1. conversion of cyclo[C(CH₂CH₃)(SiI)CHCHCHCH]* to cyclo[C(CH₂CH₃)(Si)CHCHCHCH]* + I* over IrSi(011) (Si-terminated, axes chosen so that b < a < c): rev-vdW-DF2 (remark: not checked against measurements) energy change of the surface reaction, each species adsorbed on its own 0.16 eV
2. free pair of neutral germanium and cadmium atoms, lowest state found, φ defined by V(r) = (Z_1Z_2e²/4πε_0r)φ(r): scalar-relativistic r²SCAN (remark: not checked against measurements) ratio of the interatomic potential to the unscreened nuclear Coulomb repulsion at 1.4 Å 0.00176, ratio of the interatomic potential to the unscreened nuclear Coulomb repulsion at 1.5 Å 0.00121, ratio of the interatomic potential to the unscreened nuclear Coulomb repulsion at 1.6 Å 0.000819, ratio of the interatomic potential to the unscreened nuclear Coulomb repulsion at 1.8 Å 0.000341, ratio of the interatomic potential to the unscreened nuclear Coulomb repulsion at 2 Å 9.36e-05, ratio of the interatomic potential to the unscreened nuclear Coulomb repulsion at 2.2 Å -3.09e-05
3. a-SiO₂ slab with 4.1 surface OH per nm², full inhibitor layer of methoxytrimethylsilane (bound by SiMe3(OMe) + H* → SiC3H9* + CH4O), inhibitor coverage 2.8 nm⁻² (molecules), 1.45 nm² cell: r²SCAN+rVV10 (remark: one patch of a glass that a learned potential made; the slab has a lower form; this layer may not form) highest occupied state of the slab referenced to the vacuum level -6.93 eV, vacuum-referenced conduction band minimum (CBM) of the slab -1.23 eV
4. freestanding ZrO₂ membrane with (010) faces and 8 cation layers, derived from the centrosymmetric Pbcn polymorph, indices in the a, b, c = 5.0, 5.6, 5.2 Å setting, adsorbate-free: r²SCAN+rVV10 (remark: not checked against measurements; the Pbcn crystal isn't quite a minimum; the film left that phase as it relaxed, and what it became depends on the search) surface excess energy per unit area relative to the parent crystal, averaged over both sides 1.289 J/m^2, relative energy with the bulk monoclinic (P21/c) phase set to zero 404.6 meV per cation, magnitude of the vacuum potential step across the slab 0.00 eV
5. amorphous InGaZnO4 (cooled at 270 K/ps), O atom (bonded to 2 In, 1 Ga and 1 Zn; 2.81 Å from the defect) at an O vacancy (charge +2; the missing O was bonded to 1 In, 1 Ga and 1 Zn; nearest metals Zn at 2.0 Å, In at 2.3 Å, Ga at 2.5 Å, Zn at 3.1 Å and In at 3.3 Å): DFT (r2SCAN) (remark: such values missed their lab check; a learned potential made the glass) ¹⁷O quadrupole coupling constant (C_Q) -2.85 MHz, quadrupolar asymmetry parameter ηQ 0.21
6. gas-phase reaction SiMe3Cl + H2O → SiMe3(OH) + HCl: transition-state theory on ωB97M-V//PBE0-D3(BJ) (remark: not checked against measurements; the barrier from the reactants' complex may be much higher) log10 of the pseudo-first-order rate constant in s⁻¹ at 100 Pa of co-reactant and 200 °C -8.8, log10 of the pseudo-first-order rate constant in s⁻¹ at 100 Pa of co-reactant and 300 °C -6.8, log10 of the pseudo-first-order rate constant in s⁻¹ at 100 Pa of co-reactant and 400 °C -5.4
7. β-Si₃N₄(0001) with a mixed termination of 6.0 NH₂ nm⁻² and 6.0 NH nm⁻², etch step (*N)2(*NH)GeF + H2O(g) → (*N)2GeF(OH)···*NH2 (H2O adding across the Ge-N back bond (to *NH); Ge in place of the reacting Si atom), simulation cell of 1.50 nm²: r²SCAN+rVV10 ZPE correction to Ea (adsorbed state → TS) -0.07 eV, zero-point correction to the barrier measured from the separated reactants 0.01 eV, ΔZPE for reactant adsorption 0.07 eV, ZPE correction to the reaction energy (separated reactants → product) 0.14 eV
8. adsorbate-free m-WO₃(001), etch step NF3(g) → 2 F (each on 1 W) + NF (on 1 O) (NF3 breaking its N-F bond), surface area of 1.08 nm² per cell: transition-state theory on ωB97M-V//r²SCAN+rVV10 (remark: not checked against measurements) log10 of the rate of passing over the activation barrier in s⁻¹ per available site, gas reactant at 1 Torr, 25 °C -14.7, log10 of the rate of passing over the activation barrier in s⁻¹ per available site, gas reactant at 1 Torr, 250 °C -7.9, log10 of the rate of passing over the activation barrier in s⁻¹ per available site, gas reactant at 1 Torr, 600 °C -4.0, log10 of the unimolecular rate constant in s⁻¹ at 25 °C, adsorbed state to transition state -10.2, log10 of the unimolecular rate constant in s⁻¹ at 250 °C, adsorbed state to transition state -0.6, log10 of the unimolecular rate constant in s⁻¹ at 600 °C, adsorbed state to transition state 4.6